First-principles data

When the reaction NH2* + butanal → N=C4H8* + H2O on AlN(0001) slab in which three of every four top aluminum atoms carry NH₂ and the fourth carries NH₃ (1.00 nm² cell) is calculated with r²SCAN+rVV10 (remark: this method missed its lab check on barriers; a higher saddle may lie on the way; a lower path may exist; a lower, reacted state exists; other bonds change too; the polar slab has an unscreened field), the activation barrier (from the adsorbed state) is 2.05 eV. We ran ωB97X-D3(BJ) on the product-side complex in the gas-phase protolytic ligand exchange IrCl(CO)₃ + CH₃OH → Ir(CH₃O)(CO)₃ + HCl (singlet) and found that its Ir-Cl distance (bond that the reaction breaks) is 3.50 Å, its Ir-Cl Mayer bond order (bond that the reaction breaks) is 0.05, its H-O distance (bond that the reaction breaks) is 1.05 Å, its H-O Mayer bond order (bond that the reaction breaks) is 0.69, its Ir-O distance (bond that the reaction forms) is 2.08 Å and its Ir-O Mayer bond order (bond that the reaction forms) is 0.43. When CH₃CH(CH₃)OH* → CH₃CH(CH₃)O* + H* on Rh(111) already carrying 9.9 × 10¹⁴ CO/cm² (1.01 nm² cell) is calculated with rev-vdW-DF2 (remark: this method missed its lab check on clean surfaces' barriers), the activation barrier from the adsorbed reactant is 1.41 eV, the energy of the transition state relative to the gas-phase reactant is 0.69 eV and the energy of the transition state less that on the clean surface, both relative to the gas is 0.72 eV. We ran ωB97X-D3(BJ) on gaseous SiMe3(NCO)⁻ (doublet, anion of: (isocyanato)trimethylsilane) (remark: the ion is at best metastable) and found that its Hirshfeld charge on the Si atom is 0.37 e, its Hirshfeld charge on each methyl ligand is -0.17 e, its Hirshfeld charge on the isocyanato ligand is -0.87 e, its Hirshfeld spin population on the Si atom is 0.05, its Hirshfeld spin population on each methyl ligand is 0.01 and its Hirshfeld spin population on the isocyanato ligand is 0.91. When the gas-phase reaction RuF3 + SiH4 → RuHF2 + SiH3F is calculated with transition-state theory on ωB97M(2)//PBE0-D3(BJ) (remark: not checked against measurements; the reactants first form a complex; oxidative addition wasn't searched), the log10 of the rate per molecule in s⁻¹ under 100 Pa of the co-reactant (200 °C) is 6.3, the log10 of the rate per molecule in s⁻¹ under 100 Pa of the co-reactant (300 °C) is 5.7 and the log10 of the rate per molecule in s⁻¹ under 100 Pa of the co-reactant (400 °C) is 5.3. We ran PBE0-D3(BJ)//ωB97X-D3(BJ) on the gas-phase dissociative ionization e⁻ + TiF2(NH2) → TiF(NH2)⁺ + F + 2 e⁻ (remark: not checked against measurements) and found that its thermochemical threshold energy at 0 K is 13.38 eV. We ran TASK on an O vacancy with 2 N in place of 2 O beside it near the interface of amorphous HfO2 on amorphous InGa3Zn2O8 (0.7 Å into the amorphous InGa3Zn2O8 from interface 1) (remark: one site in one model; a metastable level in HSE06; the defect moves or rebonds away from this site; includes a wider rearrangement of the stack; the same calculation in HSE06 missed its lab check) and found that its transition level above valence band of amorphous InGa3Zn2O8 (+2/+1) is 1.25 eV and its transition level above valence band of amorphous InGa3Zn2O8 (+1/0) is 1.21 eV. When the reaction O-H* + HfCl4 → O-HfCl3* + HCl at a full inhibitor layer of butylphosphonic acid (bound by BuPO3H2 + OH* → PC4H10O3* + H2O; 3.4 per nm²), less one molecule per cell, on amorphous TiO₂ with 4.1×10¹⁴ OH/cm² (1.46 nm² cell, gas at 10 Pa) is calculated with transition-state theory on optB88-vdW//r²SCAN+rVV10 (remark: not checked against measurements; from a constrained structure, not a true saddle; one patch of a glass that a learned potential made; the products lie above the transition state; the reference layer relaxed to a lower form; with estimated vibrations), the log10 of the rate constant of the reaction from the adsorbed state in s⁻¹ (250 °C) is -5.1.